crystal, case, theory, remark, result
aqueous equilibrium C4H4O5²⁻ ⇌ C4H3O5³⁻ + H⁺, "ligand, in any protonation state: L-malate", r2SCAN-D4/SMD//B3LYP-D4 with 12 explicit outer waters, the method's mean absolute error on like measurements is 2.0 log units, −log₁₀ K_a (T = 25 °C) 12.3
[Sb(OH)₄(H₂O)₂]⁺(aq) = [Sb(OH)₅(H₂O)](aq) + H⁺(aq), -, PBE0-D3(BJ)/SMD//B3LYP-D4 with 12 explicit outer waters, the same calculation in ωB97M-V/SMD missed its lab check; the method's mean absolute error on like measurements is 2.2 log units, −log₁₀ K_a (T = 25 °C) -1.4
acid dissociation [SiF₃(OH)(H₂O)₂] ⇌ [SiF₃(OH)₂]⁻ + H₂O + H⁺ in aqueous solution, -, r2SCAN-D4/SMD//B3LYP-D4 with 12 explicit outer waters, the same calculation in ωB97M-V/SMD missed its lab check; the method's mean absolute error on like measurements is 2.6 log units, −log₁₀ K_a (T = 25 °C) 0.0
[Ni(C₃H₃O₄)(H₂O)₄]⁺(aq) = [Ni(C₃H₂O₄)(H₂O)₄](aq) + H⁺(aq), "ligand, in any protonation state: malonate", PBE0-D3(BJ)/SMD//B3LYP-D4 with 12 explicit outer waters, the same calculation in ωB97M-V/SMD missed its lab check; the method's mean absolute error on like measurements is 2.2 log units, −log₁₀ K_a (T = 25 °C) 2.6
[Co(OH)₂(H₂O)₄]⁺(aq) = [Co(OH)₃(H₂O)₃](aq) + H⁺(aq), -, ωB97M-V/SMD//B3LYP-D4 with no outer waters and a literature proton hydration energy, this method missed its lab check; the method's mean absolute error on like measurements is 4.1 log units, −log₁₀ K_a (T = 25 °C) 4.9; Δ_rG⦵(25 °C) 27.8 kJ/mol
conversion of aqueous [In(C₄H₅O₆)(H₂O)₅]²⁺ to [In(C₄H₄O₆)(H₂O)₄]⁺ and H⁺ accompanied by loss of one H₂O, "ligand, in any protonation state: L-tartrate", ωB97M-V/C-PCM//B3LYP-D4 with no outer waters and a literature proton hydration energy, the same calculation in ωB97M-V/SMD missed its lab check, −log₁₀ K_a (T = 25 °C) -6.5
aqueous deprotonation step [B(HO₂)(OH)₃]⁻ → [B(O₂)(OH)₃]²⁻ + H⁺, "ligand, in any protonation state: peroxide", ωB97M-V/SMD//B3LYP-D4 with 12 explicit outer waters plus a DLPNO-CCSD(T) correction found without them, the same calculation in ωB97M-V/SMD missed its lab check; the method's mean absolute error on like measurements is 1.9 log units, −log₁₀ K_a (T = 25 °C) 11.7
deprotonation of [GeF(OH)₃(H₂O)] to [GeF(OH)₄]⁻ and H⁺ in aqueous solution, -, DLPNO-CCSD(T)/CBS//B3LYP-D4 plus ωB97M-V/SMD solvation with no outer waters and a literature proton hydration energy, the same calculation in ωB97M-V/SMD missed its lab check; the method's mean absolute error on like measurements is 4.4 log units, −log₁₀ K_a (T = 25 °C) 5.3